Simulation summary

formula & system & method & remark & d(Hf_ads–Si_surf), shortest [angstrom] & d(N_ads–Ti_surf), shortest [angstrom] & vertical position of the precursor's Hf atom relative to the topmost non-hydrogen atom of the unperturbed layer, positive above [angstrom] & net Bader charge of the adsorbed molecule [e] \\
\hline
bare C54-TiSi2(001) & tetrakis(dimethylamido)hafnium adsorbed on a full inhibitor layer of (dimethylamino)trimethylsilane (bound by SiMe3(NMe2) → SiC3H9* + C2H6N*; 1.3 per nm²), less one molecule per cell,, 1.57 nm² cell & r2SCAN+rVV10 & the inhibitors move aside, over an unknown barrier; the slab has a lower form & 2.85 & 2.13 & -0.7 & -0.29 \\